DFT results

PtHf₂S₃Se₃ (P3m1, no. 156) by vdW-DF3-opt2 (remark: doubtful: the gap is so narrow that the bands may be inverted) => mean electron effective mass 0.42 electron masses